Calculated properties

The reaction C5H5* + H* → CpH (ligand's removal by adsorbed hydrogen; following CpH → C5H5* + H*) on uncovered Ta(110) surface (surface cell area 1.23 nm²) was studied in r2SCAN+rVV10, where its Bader net atomic charge on the reacting H atom, transition state equals -0.21 e.
The reaction O-H* + Ni(dmap)2 → O-Ni(dmap)* + Hdmap (first ligand exchange; dmap = 1-dimethylamino-2-propoxo) on α-cristobalite SiO2(101) with 4.9 single silanols per nm² (1.63 nm² cell) was studied in r2SCAN+rVV10, where its Bader net atomic charge on the reacting H atom, transition state equals 0.63 e, its Bader net atomic charge on the reacting Ni atom, transition state equals 1.23 e and its Bader net atomic charge on the reacting N atom, transition state equals -1.04 e.